r2SCAN gives an O atom (bonded to 2 In, 1 Ga and 1 Zn; 3.22 Å from the defect) at interstitial H (charge +1; as a hydroxyl; nearest metals In at 2.6 Å, In at 2.7 Å, Ga at 3.0 Å, Ga at 3.0 Å and Zn at 3.4 Å) in amorphous InGaZnO4 (remark: such values missed their lab check; a learned potential made the glass) a ¹⁷O quadrupole coupling C_Q (eQV_zz/h) of 2.80 MHz and an EFG asymmetry parameter η of 0.87.